Computed values

r2SCAN molecular dynamics predicts that one impact of a neutral 25 eV Ar atom on (100)-oriented Si slab with a 2×1 reconstruction and every dimer atom singly terminated by H (incident along the normal, on a line that passes 0.35 Å from H 1.4 Å above the top and 0.28 Å from Si at the top, slab at 0 K, depths below the host's highest atom, negative above it) (remark: one trajectory, not a mean) has a potential energy change at 394.8 fs of 13.12 eV. r2SCAN molecular dynamics gives one impact of a neutral 15 eV He atom on W(100) without adsorbates (incident at 90° to the surface plane, undeflected path 0.81 and 1.67 Å from W atoms at the top and 1.5 Å below it, respectively, target temperature 0 K, depth increasing inward from the highest host atom) (remark: one trajectory, not a mean) a potential energy change at 14.1 fs of 2.85 eV, a potential energy change at 16.8 fs of 2.80 eV, a potential energy change at 22.5 fs of 6.14 eV, a potential energy change at 28.5 fs of 1.13 eV, a potential energy change at 31.1 fs of 0.59 eV and a potential energy change at 36.1 fs of 0.28 eV. r2SCAN molecular dynamics predicts that one impact of a neutral 6.8 eV Xe atom on Pt(111) without adsorbates (incidence angle 45° from the surface normal, impact parameters 1.71 and 0.47 Å to two top-layer Pt atoms, slab at 0 K, depth measured from the topmost host atom, positive inward) (remark: one trajectory, not a mean) has a potential energy change at 379.7 fs of 0.84 eV. r2SCAN molecular dynamics gives one impact of a neutral 25 eV Ar atom on fluorinated monoclinic HfO2(-111), with 18.3 F per nm² (incident along the normal, on a line that passes 1.14 Å from F 1.0 Å above the top and 1.30 Å from Hf 0.5 Å below the top, slab at 0 K, depths below the host's highest atom, negative above it) (remark: one trajectory, not a mean) a potential energy change at 1.2 fs of -0.02 eV, a potential energy change at 7.1 fs of 0.10 eV, a potential energy change at 13.1 fs of 1.25 eV, a potential energy change at 19.4 fs of 5.15 eV, a potential energy change at 20.7 fs of 5.65 eV and a potential energy change at 26.8 fs of 5.87 eV.